rev-vdW-DF2 run on H/Si(001)-(2×1), band of the bend of GeH bonded to two Si (the lower in wavenumber of 2 such; one mode per cell) at the reacting site after the step H* + H* → H2(g) (with both atoms from the first of two neighbouring top atoms that aren't dimerised (SiH-H and GeH-H); each site atom also has an outer H), slab model with a cell area of 2.4 nm² (remark: the product may have lower forms) finished: harmonic wavenumber = 459 cm-1
r²SCAN+rVV10 run on non-crystalline SiO2 with 4.1 surface OH per nm², reaction O-H* + O-InMe2* → (O)2InMe* + CH4 (later ligand exchange; following O-H* + InMe3 → O-InMe2* + CH4; the grafted In is bonded to one O of the surface), 1.45 nm² simulation cell (remark: not checked against measurements; one patch of a glass that a learned potential made) finished: reaction energy (to the separated products) = -0.17 eV, reaction energy (to the adsorbed products, before desorption) = -0.05 eV
DFT (r2SCAN) run on Si adatom on the Si-terminated (110) surface of B20 RhSi, unreconstructed surface, lowest-energy termination (remark: not checked against measurements) finished: Vineyard attempt frequency (across [001]) = 5.1 THz, magnitude of the saddle's imaginary frequency (across [001]) = 4.0 THz
r²SCAN+rVV10 run on wurtzite AlN carrying Mg on the cation sublattice at 8.33% site occupancy and O on the anion sublattice at 8.33% site occupancy, zero stress, single Al44Mg4N44O4 SQS, homogeneous polarization switching via the nonpolar h-BN-like phase finished: volume per cation site (at the transition state) = 19.81 Å³, c/a ratio (at the transition state) = 1.301, calculated band gap (at the transition state) = 3.70 eV